When the cleavage of the Sn–O bond by aqueous F⁻ in the Sn(OH)3-OSn(OH)3 cluster model of SnO2 (no further explicit waters, etchant at 1 mol/L, an alternative to the lowest path found, a path on which the metal first binds the new group) is calculated with PBE0-D3(BJ)/SMD//B3LYP-D4 (remark: this method missed its lab check; the metal has fewer neighbors than in many solids, so may react far more easily than its film; the metal may hold too few waters; with so few waters the barrier may be far off; ωB97M-V's barriers on metals are below measured ones; forms with a further bridge, which can be much lower, were left out), the Gibbs energy barrier at 25 °C (largest rise from the reactants or any minimum reached first) is 103.0 kJ/mol.
When Al(CH3)3* → Al(CH3)2* + CH3* on N(CH3)2-precovered Mo(110) (4.5 N(CH3)2/nm²) (slab area 1.12 × 10⁻¹⁴ cm² per cell) is calculated with harmonic transition-state theory on rev-vdW-DF2 (remark: this method missed its lab check on clean surfaces' barriers; the layer rearranges into a higher form than its reference, and a lower one may exist; the barrier may be far too high, as the top wasn't joined to the reactant; no saddle, as the path falls straight to the products; may be too fast, as any rise to the separated fragments isn't counted), the log10 of the forward rate constant in s⁻¹ (200 °C) is -3.7, the log10 of the forward rate constant in s⁻¹ (300 °C) is -1.6, the log10 of the forward rate constant in s⁻¹ (400 °C) is -0.1 and the log10 of the reaction probability per collision from the gas (300 °C, if the layer doesn't block it) is -14.5.
When a Zn atom (with a share of the trapped electrons; neighbours O at 1.92, 1.98 and 2.10 Å; nearest metal Zn at 2.39 Å; 1.83 Å from the defect) at an O vacancy (charge 0; the missing O was bonded to 1 In and 3 Zn; nearest metals Zn at 1.7 Å, Zn at 1.8 Å, In at 2.2 Å, Zn at 2.7 Å and In at 3.0 Å) in amorphous ternary oxide containing indium and zinc in a mole ratio of 1 to 2 is calculated with r2SCAN (remark: such values missed their lab check; a learned potential made the glass; it may ionize in a larger cell; includes a lasting rearrangement of the glass), the quadrupole coupling C_Q of ⁶⁷Zn is 21.2 MHz and the field-gradient asymmetry η is 0.61.
When one triplet O2 molecule in a-GeS2 (single-cell bottleneck, center-to-nearest-atom distance 2.42 Å in the pristine glass, closest approach 2.88 Å between O and S) is calculated with r2SCAN on r2SCAN+rVV10 geometries (remark: not checked against measurements; a learned potential made the glass; the search can miss sites where the gas takes an electron or reacts; one of the path's saddles is unconfirmed, so the barrier may be too low), the barrier to permeation (highest point of the easiest path through the glass, relative to the free gas) is 0.61 eV and the barrier to diffusion (highest point of the easiest path through the glass, relative to the lowest site) is 0.66 eV.
When *CH3CCH → *CH2CCH + *H on the Co/Si-terminated CoSi2(110) facet is calculated with harmonic transition-state theory on rev-vdW-DF2 (remark: this method missed its lab check on barriers), the log10 of the forward rate constant in s⁻¹ (200 °C) is 2.1, the log10 of the forward rate constant in s⁻¹ (300 °C) is 4.0, the log10 of the forward rate constant in s⁻¹ (400 °C) is 5.3, the log10 of the backward rate constant in s⁻¹ (300 °C, per site at unit coverages) is 8.5 and the log10 of the reaction probability per collision from the gas (300 °C) is 0.0.
We ran HSE06 on an O dangling bond (backed by one Ge) with F in place of the O near the interface of GeO2 on Ge(001) (5.0 Å from interface 2 on the amorphous GeO2 side) (remark: one site in one model; not checked against measurements) and found that its passivation reaction energy (negative if exothermic) exchanging atoms with F2 molecules and O2 molecules (Fermi level at mid-gap of Ge) is -3.18 eV.
We ran RPBE on an interstitial boron atom (B(i)) in tetragonal MoSi2 (space group I4/mmm, No. 139) (remark: not checked against measurements; may not be converged with the cell's size) and found that its formation energy relative to that of B's most stable site (extreme Si-rich limit, where a native defect costs no energy) is 0.55 eV.
We ran r2SCAN ΔSCF on r2SCAN+rVV10 geometries on a surface Ta atom (bonded to 3 N, and to O of the adsorbate; level with the adsorbate-free surface's top heavy atom) beside reacted EtOH (split into C2H5O (on Ta) and H (on Ta)) on bare θ-TaN(0001), ending in Ta (at a coverage of 1.12/nm²) (remark: its lab check passed, but had no case like this; the surface is metastable, as it has a lower form; other products may be lower) and found that its core-level Ta 4f7/2 binding-energy shift (relative to the substrate's own line) is -0.62 eV, its initial-state part of the Ta 4f7/2 shift (relative to the substrate's own line) is -0.19 eV and its final-state (screening) part of the Ta 4f7/2 shift (relative to the substrate's own line) is -0.43 eV.
When Ge on Zr's site next to Ge on Zr's site in monoclinic ZrO2 (space group P21/c) (charge -1, spin 1/2, about C1 symmetry, nucleus: O with 1 Ge at 1.84 Å and 2 Zr at 2.07 to 2.15 Å, 1.84 Å from the atom with the most spin) is calculated with r2SCAN on HSE06 geometries (remark: this charge is never the stable one; in a test radical the isotropic part was over 25% off the all-electron value), the isotropic ¹⁷O hyperfine coupling a is -50.9 MHz and the axial ¹⁷O hyperfine coupling b (A∥ = a + 2b) is -13.9 MHz.
When an Ru atom dissolved interstitially in amorphous GeSe (averaged over cells with only the lowest-energy site of each counted) is calculated with r2SCAN+rVV10 on r2SCAN geometries (remark: not checked against measurements; a learned potential made the glass; charge or spin leaves the guest in some cells; an electronic state is unsure), the transition level above valence band (0/-1) is 0.65 eV.
We ran rev-vdW-DF2 on the reaction Ti(CH3CH(CH3)O)4* → TiO(CH3CH(CH3)O)3* + CH3CHCH3* on N/Ti-terminated TiN(100) (remark: this method puts whole depositions too far uphill) and found that its reaction energy (each species adsorbed separately) is -0.27 eV.
We ran RPBE on r2SCAN geometries on a rhodium substitutional on ruthenium (Rh(Ru)) in cubic RuAl (space group Pm-3m, No. 221) (element-rich limits at μ_i = μ_i(pure element) or where a vacancy formation energy reaches zero, other compounds neglected) (remark: not checked against measurements) and found that its solution energy (Ru-rich, Rh from bulk Rh) is -1.00 eV and its solution energy (Al-rich, Rh from bulk Rh) is -2.26 eV.
We ran r2SCAN on O_N at an interfacial N dangling bond with Si2Ga back-bonds in Si3N4 on the polar faces of GaN (GaN(0001)/a-Si3N4, Ga face, interface 1, distance 1.1 Å into a-Si3N4) (remark: one site in one model; not checked against measurements) and found that its passivation reaction energy (negative if exothermic) exchanging atoms with O2 molecules and N2 molecules (Fermi level at mid-gap of GaN) is -3.85 eV.
When a rearranged form of α-cristobalite SiO2(101) with NH2, after replacing 0.6 NH2 per nm² by F (1.63 nm² cell) is calculated with r2SCAN+rVV10 (remark: the surface is metastable, as it has a lower form), the number of broken back bonds in the cell is 0.
We ran LAK on r2SCAN geometries on an O atom (neighbours Ga at 1.85 Å (which has 4 O), Ga at 2.08 Å (5 O), In at 2.12 Å (5 O); 2.16 Å from the defect) at an O vacancy (charge +2; the missing O was bonded to 1 In and 3 Ga; nearest metals In at 2.0 Å, Ga at 2.3 Å, Ga at 2.3 Å, Ga at 2.6 Å and Ga at 3.4 Å) in amorphous phase of In-Ga-Zn-O with 1:2:1 cation stoichiometry (remark: such values missed their lab check; a learned potential made the glass; includes a lasting rearrangement of the glass) and found that its quadrupole coupling C_Q of ¹⁷O is 4.26 MHz and its field-gradient asymmetry η is 0.50.
We ran r2SCAN on an In atom (bonded to 5 O; 3.67 Å from the defect) at an O vacancy (charge +2; the missing O was bonded to 2 In and 1 Ga; nearest metals In at 1.4 Å, In at 2.5 Å, Zn at 2.9 Å, Ga at 3.0 Å and Zn at 3.3 Å) in amorphous phase of In-Ga-Zn-O with 5:1:3 cation stoichiometry (remark: such values missed their lab check, which had only other elements; a learned potential made the glass; includes a lasting rearrangement of the glass) and found that its quadrupole coupling C_Q of ¹¹⁵In is 246 MHz and its field-gradient asymmetry η is 0.40.